{"compound": "MnTaGe", "space_group": "No. 189", "system": "(10-10) face, 5.6 Å film", "method": "GGA-PBEsol", "WF [eV]": 4.38}
{"compound": "ZnRh₂Y₂", "space_group": "No. 15", "system": "(010) face, 5.3 Å film", "method": "WC", "WF [eV]": 2.58}
{"compound": "Sc₂N", "space_group": "No. 186", "system": "(11-20) face, 9.6 Å film", "method": "HISS", "WF [eV]": 3.27}
{"compound": "ZnCuLaMg", "space_group": "No. 216", "system": "(110) face, 7.3 Å film", "method": "r2SCAN meta-GGA", "WF [eV]": 3.12}